Computed values

PtPdGeSi (P4mm); GGA-PBEsol; bulk modulus 168 GPa
IrMn (P4/mmm); LDA (VWN); total magnetic moment per atom 0.00 Bohr magnetons per atom